Simulation summary

Calculations on Ce$_{2}$LaO$_{4}$I (space group No. 123) with HSE06 yield a maximum absolute local magnetic moment on Ce (atomic-sphere integration) of 0.92 Bohr magnetons. Calculations on interstitial Cu in Sb2(SO4)3 (space group P21/c) with r2SCAN with HSE06 band edges yield an unpaired electron number in the q = +3 state of 2. With HSE06 with spin–orbit coupling, we obtain for electrons in SnSiP3 (space group Pnma) a Seebeck coefficient at 300 K and a carrier concentration of 1e+18 cm⁻³ of 1 uV/K and a Seebeck coefficient at 300 K and a carrier concentration of 1e+19 cm⁻³ of 1 uV/K. With r2SCAN+rVV10, we obtain for neutral $\mathrm{V_{Sr}}$ in BiSrS$_{2}$F (space group No. 129) (strontium chemical potential at its upper limit) (remark: ends as another defect, in which one Bi atom has moved into the empty site) a formation enthalpy of 6.92 eV. With r2SCAN+rVV10 with HSE06 band edges, we obtain for $\mathrm{Mn_{Sc}}$ in ScYRb$_{2}$Te$_{4}$ (space group No. 10) (under the most favorable growth conditions for the defect) a midgap formation energy of 0.46 eV. Calculations on holes in PdCu3N (space group Pm-3m) with HSE06 with spin–orbit coupling yield a Seebeck coefficient at 900 K and a carrier concentration of 1e+18 cm⁻³ of -18 uV/K, a Seebeck coefficient at 900 K and a carrier concentration of 1e+19 cm⁻³ of -15 uV/K, a Seebeck coefficient at 900 K and a carrier concentration of 1e+20 cm⁻³ of 10 uV/K and a Seebeck coefficient at 900 K and a carrier concentration of 1e+21 cm⁻³ of 49 uV/K. With r2SCAN, we obtain for InIr$_{2}$Ti$_{6}$ (space group No. 12) a principal EFG component V$_{zz}$ at the Ir site of 11.3 ×10²¹ V/m², an Ir quadrupolar asymmetry parameter η$_{Q}$ of 0.55, an absolute value of the nuclear quadrupole coupling constant of iridium of 223 MHz and a highest Ir NQR frequency of 117 MHz. With r2SCAN, we obtain for IrTiO$_{4}$ (space group No. 7) a total magnetic moment per atom of 0.00 Bohr magnetons per atom. Calculations on Au$_{2}$Y$_{3}$Si$_{4}$ (space group No. 12) with r2SCAN yield a principal EFG component V$_{zz}$ at the Au site of 22.2 ×10²¹ V/m², an Au quadrupolar asymmetry parameter η$_{Q}$ of 0.19, an absolute value of the nuclear quadrupole coupling constant of gold of 294 MHz and a highest Au NQR frequency of 148 MHz. With r2SCAN with spin–orbit coupling, we obtain for Cu$_{2}$Pt$_{2}$Ni (space group No. 12) an orbital contribution to the Ni magnetic moment with spins oriented along [1 0 0.82] of 0.023 Bohr magnetons, an orbital contribution to the Pt magnetic moment with spins oriented along [1 0 0.82] of 0.055 Bohr magnetons, a Ni orbital magnetic moment (spin quantization axis along b) of 0.019 Bohr magnetons and a Pt orbital magnetic moment (spin quantization axis along b) of 0.052 Bohr magnetons. With r2SCAN, we obtain for Co$_{2}$MgSc$_{2}$ (space group No. 71) a mean spins by Hirshfeld partitioning (Co) of 0.93 μB. With r2SCAN+rVV10, we obtain for Cmc21 Bi2SiO5(100) on F-43m AlAs(110) a work of separation W$_{sep}$ of 1.80 J m-2. With r2SCAN with HSE06 band edges, we obtain for $\mathrm{V_{F}}$ in ThNF (thorium nitride fluoride) (space group No. 166) (under the most favorable growth conditions for the defect) a formation energy (charge 0, Fermi level at VBM) of 0.52 eV. With r2SCAN+rVV10, we obtain for NpK$_{3}$Sb$_{3}$Se$_{8}$ (space group No. 166) a largest on-site spin moment (sphere-integrated) of 3.07 Bohr magnetons. With r2SCAN, we obtain for the 193Ir Mössbauer spectrum of SnIrLa$_{3}$ (space group No. 62) a QS(Ir) of 4.74 mm/s, a principal EFG component V$_{zz}$ at the Ir site of 30.5 ×10²¹ V/m² and an Ir quadrupolar asymmetry parameter η$_{Q}$ of 0.21. Calculations on electrons in InGa5As4 (space group R3m) with HSE06 with spin–orbit coupling yield a Seebeck coefficient at 300 K and a carrier concentration of 1e+21 cm⁻³ of -2 uV/K.